1. CdMgS2 (space group Pmn21): HSE06 theoretical lowest direct band-gap energy E_dir 3.031 eV